Computed values

Calculations on Au substituting for Ru in RuRh2Ga3 (P-3m1) (25% Au) with MS2 yield a density of states within about 0.4 eV of the Fermi level of 0.323 states/eV per atom. With LDA, we obtain for Cd₂Hg₂SiGeSe₈ (C2) (remark: doubtful: it includes the strain energy of another functional's geometry) an energy of mixing from CdHgGeSe4 and CdHgSiSe4 in the I-4 structure of 0.423 meV/atom. Calculations on a neutral V_Pt center in Ca₂RhPt₃ (R3̄m) (supercell size: 24 atoms, reference: pure elements) with SevenNet-l3i5 (machine-learned potential) yield a formation energy of 2.16 eV. With HSE06, we obtain for the (0001) surface of Mg₃YSc₃ (P6₃/m) (10.5 Å thick) a density of states within about 0.2 eV of the Fermi level of 1.222 states/eV per atom.